Formula & Case & Method & Minimum C(molecule)–Ru(surface) distance [Å] & z-position of the precursor Co relative to the top heavy atom of the undisturbed layer [Å] & net Bader charge of the adsorbed molecule [e] \\
\hline
bare Ru(0001) & bis(cyclopentadienyl)cobalt adsorbed on a full inhibitor layer of acetylacetone (enol) (bound by Hacac → C5H7O2* + ½ H2; 2.5 per nm²), less one molecule per cell,, 1.57 nm² cell & r²SCAN+rVV10 & 2.91 & 2.1 & 0.30 \\